Compound & Symmetry & Case & Functional & Remark & Result \\
\hline
reaction Ru(dmbd)(CO)* → Ru(CO)* + dmbd* on Ru(0001) & - & dmbd: 2,3-dimethylbutadiene & RPBE//rev-vdW-DF2 & this method puts whole depositions too far uphill & reaction energy at infinite separation of the adsorbed species 0.14 eV \\
aqueous cleavage of the Ge-O bond of GeH2(GeH3)-OH (a cluster model of germanium) by HF2⁻ & - & explicit solvation by 3 further H2O, 1 mol dm⁻³ etchant, by an associative mechanism & ωB97M-V/C-PCM//B3LYP-D4 & this method missed its lab check; no saddle was found, so a constrained structure stands in for it & G$_{rel}$ of the Ge–F bond-forming, H-transfer transition state TS1 (25 °C, zero at separated reactants) 65.0 kJ/mol; ΔG‡(TS2) with respect to the separated reactants for Ge–O bond scission at 25 °C 41.3 kJ/mol \\
gaseous In2(C6H12NO)2(Me)4 in the saturated vapor over solid In2(C6H12NO)2(Me)4 (C6H12NO has SMILES CC([O-])=NC(C)(C)C) & - & molecular crystal, space group P-1, hypothetical packing copied from the Al analogue & r2SCAN+rVV10//rev-vdW-DF2 & the same calculation in rev-vdW-DF2 missed its lab check on differences between like compounds; melting and decomposition are ignored & mole fraction at the temperature giving a vapor pressure of 1 Torr 0.50 \\
gas-phase bond fission of BOCl yielding BO + Cl & - & - & CCSD(T)//ωB97X-D3(BJ) & not checked against measurements & energy required to break the bond at T = 0 K 5.07 eV \\
low-cristobalite SiO$_{2}$(101) carrying 4.9 single silanol (≡Si–OH) sites per nm² & - & etch step (*NH)SiF3 + HF(g) + H2O(g) → *NH2 + H2O(g) + SiF4(g) (HF breaking the last Si-N back bond, with H2O as the proton's relay), 1.63 nm² supercell & transition-state theory on HSE06-D3(BJ)//r2SCAN+rVV10 with a ωB97M-V cluster correction & r2SCAN+rVV10 missed its lab check on barriers; a lower path may exist & log10 of the rate constant in s⁻¹ for passage from the adsorbed state through the TS at 25 °C -4.0; log10 of the rate constant in s⁻¹ for passage from the adsorbed state through the TS at 250 °C 2.3; log10 of the rate constant in s⁻¹ for passage from the adsorbed state through the TS at 600 °C 5.6 \\
L12 TiPd3 & Pm-3m & r2SCAN structure & r2SCAN with spin–orbit coupling + Boltzmann transport with a constant relaxation time & the same calculation in r2SCAN missed its lab check on Hall coefficients for a constant mean free path; the mean Hall coefficient's sign depends on the scattering that is assumed & ordinary Hall coefficient for ω$_{cτ}$ ≪ 1 at 295 K (R$_{H}$ < 0 for electrons) 15.7 ×10⁻¹⁰ m³/C \\
clean copper (111) surface & - & reaction HfCp(OMe)3 → C8H13HfO3* + H* (by C-H scission; HfCp(OMe)3 = (cyclopentadienyl)trimethoxohafnium), 0.88 nm² surface unit cell & r2SCAN+rVV10 & crowded by its periodic images & atoms-in-molecules (AIM) charge of the reacting C atom at the transition state -0.39 e; atoms-in-molecules (AIM) charge of the reacting H atom at the transition state -0.11 e \\
B1 MgO & - & Er$_{Mg}$, using elemental reference phases for the atomic chemical potentials & rev-vdW-DF2 with HSE06 band edges & the guest's 4f shell is frozen; not checked against measurements & defect formation energy at mid-gap -0.19 eV; favoured charge state with the Fermi energy at the middle of the band gap 1 e \\